We ran PET-OMAD-S (machine-learned potential) on ordered Ga₀.₇₅Al₀.₂₅N (Pm) ((001) in-plane biaxial strain of -3%) and found that its energy relative to the unstrained cell is 24.05 meV/atom and its mean in-plane stress, positive in tension is -11.81 GPa.